Computed values

hexagonal MoN (P6_3/mmc, no. 194), substitutional Lu impurity at the Mo site (Lu(Mo)) (site 1 of 2), 25% Lu
functional: LDA
remark: doubtful: the average over energy may be far from the value at the Fermi level itself, and can even change the other way
density of states within about 0.4 eV of the Fermi energy: 0.327 states/eV per atom

trigonal NTaW (P31m, no. 157), substitutional C impurity at the N site (C(N)) (site 2 of 2), 1 in 9
functional: rMS-RPBEl
density of states within about 0.4 eV of the Fermi energy: 0.482 states/eV per atom

rhombohedral InSrZn2 (R3m, no. 160), neutral B interstitial defect (B(i)), 32-atom cell
functional: PBEsol
density of states within about 0.4 eV of the Fermi energy: 0.475 states/eV per atom

MgZrPtPd (F-43m)
functional: r2SCAN+SOC
density of states within about 0.4 eV of the Fermi energy: 0.559 states/eV per atom

monoclinic Ba2GeTe5 (Cm, no. 8), neutral missing Te atom (v(Te)) (site 3 of 4), 32-atom cell
functional: PBEsol
density of states within about 0.4 eV of the Fermi energy: 0.145 states/eV per atom

trigonal Cu2Mg3P4Zn2 (P-3m1, no. 164), substitutional C impurity at the P site (C(P)) (3-fold site), 1 in 12
functional: r2SCAN+SOC
density of states within about 0.4 eV of the Fermi energy: 0.092 states/eV per atom

RuPb2 (I4/mcm)
functional: r2SCAN+rVV10
density of states within about 0.4 eV of the Fermi energy: 0.796 states/eV per atom

monoclinic MoTa7 (C2/m, no. 12)
functional: HISS
density of states within about 0.4 eV of the Fermi energy: 0.883 states/eV per atom

GaAl5 (P-3m1)
functional: optB86b-vdW
density of states within about 0.4 eV of the Fermi energy: 0.406 states/eV per atom

cubic AgCu3Hf4In4Mg4 (P-43m, no. 215)
functional: PBEsol
remark: doubtful
density of states within about 0.4 eV of the Fermi energy: 0.429 states/eV per atom

hexagonal Si2Y, substitutional Ca impurity at the Y site (Ca(Y)), 1 in 8
functional: MS-B86bl
density of states within about 0.4 eV of the Fermi energy: 0.520 states/eV per atom

monoclinic C4SiTi2W (Pm, no. 6), substitutional B impurity at the C site (B(C)) (next to 1 Si, 2 Ti and 1 W), 1 in 16
functional: r2SCAN+D3(BJ)-ATM
density of states within about 0.4 eV of the Fermi energy: 0.305 states/eV per atom

HfV8Mo3 (P3m1), neutral V vacancy (site 1 of 4), 36-atom cell
functional: HSE12
density of states within about 0.4 eV of the Fermi energy: 0.475 states/eV per atom

trigonal C6NbTa4V (P-3m1, no. 164), neutral antisite vanadium on the Ta sublattice (site 1 of 2), 48-atom cell
functional: r2SCAN
density of states within about 0.4 eV of the Fermi energy: 0.346 states/eV per atom

Mn2Fe4PdNi5 (P2/m)
functional: PBEsol
density of states within about 0.4 eV of the Fermi energy: 1.117 states/eV per atom
spin polarisation of the electronic states near the Fermi level: 8.99 %
largest on-site spin moment: 2.629 Bohr magnetons

tetragonal NbTa4W11 (P-4m2, no. 115), neutral missing W atom (v(W)) (site 3 of 7), 32-atom cell
functional: HISS
density of states within about 0.4 eV of the Fermi energy: 0.473 states/eV per atom